Calculated properties

A (110)-oriented surface of Cd<sub>2</sub>SPo (I-42d, No. 122) (6.7 Å film) was studied in DFT-r2SCAN, where its electron affinity equals 3.86 eV. Within DFT (LDA), a (100)-oriented surface of Rb<sub>4</sub>OBr<sub>2</sub> (I4/mmm, No. 139) (13.5 Å film) is found to have an electron affinity of 2.15 eV.